Calculated properties

Within WC, Ru₅Ge (P3̄m1) (keeping the Fe₅Ge lattice) is found to have a DOS near E_F (about ±0.2 eV) of 0.965 states/eV per atom.
Ta₂Nb₃VC₃ (P3m1) was studied in r2SCAN+D3(BJ), where its DOS near E_F (about ±0.2 eV) equals 0.300 states/eV per atom.
Within r²SCAN, La₂Co₄Ge₃As (Amm2) is found to have a DOS near E_F (about ±0.2 eV) of 0.587 states/eV per atom, a degree of spin polarisation around E_F of -0.49 % and a maximum local spin moment of 0.991 Bohr magnetons.
Co₃N (P6̄m2) was studied in PBEsol+SOC, where its DOS near E_F (about ±0.2 eV) equals 0.793 states/eV per atom, its maximum local spin moment equals 1.871 Bohr magnetons and its magnitude of the largest atomic orbital magnetic moment equals 0.084 Bohr magnetons.
Within HSE06, LiZrSe₂ (P3̄m1) (uniaxial strain ε = +1.5% along [0001]) is found to have a DOS near E_F (about ±0.2 eV) of 0.353 states/eV per atom, a mean Fermi speed of 5.930 10⁵ m/s, a strain energy of 1.212 meV atom⁻¹ and a uniaxial normal stress (compression negative) of 1.254 GPa.
HfNb₂C₂ (Immm) was studied in r²SCAN, where its DOS near E_F (about ±0.2 eV) equals 0.286 states/eV per atom, its direction-averaged ω_p equals 4.144 eV and its ⟨ρλ⟩ (orientational average) equals 17.47 10⁻¹⁶ Ω m².
Within GGA-PBEsol, TaGe (Fm-3m) is found to have a DOS near E_F (about ±0.2 eV) of 0.612 states/eV per atom and a mean Fermi speed of 5.992 10⁵ m/s.
LaYBi₂ (R3̄m) (biaxially strained by -0.5% in the (101̄0) plane) was studied in mBEEF, where its DOS near E_F (about ±0.2 eV) equals 0.126 states/eV per atom.
Within LDA, CaPdAuGa₂ (I4̄m2) is found to have a DOS near E_F (about ±0.2 eV) of 0.472 states/eV per atom.
Within r²SCAN, HfRh₄Zn₂Ga (P4/mmm) is found to have a DOS near E_F (about ±0.2 eV) of 0.193 states/eV per atom.
Ba2SrRuSe6 (R-3) was studied in PBEsol+SOC, where its DOS near E_F (about ±0.2 eV) equals 0.831 states/eV per atom, its maximum local spin moment equals 1.036 Bohr magnetons and its magnitude of the largest atomic orbital magnetic moment equals 0.061 Bohr magnetons.
Within GGA-PBEsol, ZrPd₂Ga (Fm3̄m) is found to have a DOS near E_F (about ±0.2 eV) of 0.668 states/eV per atom and a mean Fermi speed of 3.854 10⁵ m/s.
B19 WIr (Pmma) was studied in r²SCAN, where its DOS near E_F (about ±0.2 eV) equals 0.591 states/eV per atom and its mean Fermi speed equals 6.040 10⁵ m/s.
Within r2SCAN+SOC, LaFe₂Ge₂ (I4/mmm) (under uniaxial strain of +1.6% in the [100] direction, other dimensions fixed) is found to have a DOS near E_F (about ±0.2 eV) of 0.669 states/eV per atom.
Experimentally, TiB (phase not stated) has a Young's modulus of 371 GPa (reinforcing phase in titanium alloy). TiB (Cmcm) was studied in GGA-PBEsol, where its DOS near E_F (about ±0.2 eV) equals 0.536 states/eV per atom, its mean Fermi speed equals 3.692 10⁵ m/s, its shear modulus (VRH average) equals 199.4 GPa, its Hill Young's modulus E_H equals 458.3 GPa, its Voigt-Reuss-Hill Poisson ratio ν_VRH equals 0.149 and its aggregate compressional wave velocity V_P equals 10.16 km s⁻¹.
YZrIn (P63/mmc) (on the lattice of ScZrIn) was studied in GGA-PBEsol, where its DOS near E_F (about ±0.2 eV) equals 1.293 states/eV per atom, its direction-averaged ω_p equals 3.819 eV, its ω_p (basal plane) equals 2.935 eV, its intraband plasma frequency ω_p (E ∥ c) equals 5.151 eV, its ⟨ρλ⟩ (orientational average) equals 10.93 10⁻¹⁶ Ω m² and its in-plane ρ_0 × λ (⊥ c) equals 17.09 10⁻¹⁶ Ω m².
La₂YO₃ (P3̄m1) (biaxially strained by +2.4% in the (0001) plane) was studied in HSE06, where its DOS near E_F (about ±0.2 eV) equals 0.379 states/eV per atom, its strain energy equals 9.077 meV atom⁻¹ and its direction-averaged in-plane stress σ_ip (positive for tension) equals 4.111 GPa.
Within GGA-PBEsol, Hf₅BN₄ (I4/m) (external pressure of 6 GPa) is found to have a DOS near E_F (about ±0.2 eV) of 0.248 states/eV per atom.
CoSc3N (Pm-3m) was studied in WC, where its DOS near E_F (about ±0.2 eV) equals 1.398 states/eV per atom, its degree of spin polarisation around E_F equals 0.14 % and its maximum local spin moment equals 0.970 Bohr magnetons.
Within GGA-PBEsol, InGa₃P₃Bi (R3m) is found to have a DOS near E_F (about ±0.2 eV) of 0.372 states/eV per atom.
Within GGA-PBEsol, LaScPt₂ (Amm2) (keeping the LaYPt₂ lattice) is found to have a DOS near E_F (about ±0.2 eV) of 0.739 states/eV per atom and a mean Fermi speed of 3.819 10⁵ m/s.
Mg₂NiIr (Fm3̄m) was studied in SCAN+rVV10, where its DOS near E_F (about ±0.2 eV) equals 0.375 states/eV per atom and its mean Fermi speed equals 7.084 10⁵ m/s.
Mg₂Ga (P4/nmm) (keeping the Mg₂Si lattice) was studied in vdW-DF3-opt2, where its DOS near E_F (about ±0.2 eV) equals 0.380 states/eV per atom.
Within r²SCAN, Ba₄SnP (P4/mmm) (keeping the Sr₄SnP lattice) is found to have a DOS near E_F (about ±0.2 eV) of 0.634 states/eV per atom, a direction-averaged ω_p of 2.140 eV, an ω_p (basal plane) of 2.087 eV, an intraband plasma frequency ω_p (E ∥ c) of 2.244 eV, a ⟨ρλ⟩ (orientational average) of 34.72 10⁻¹⁶ Ω m² and an in-plane ρ_0 × λ (⊥ c) of 35.61 10⁻¹⁶ Ω m².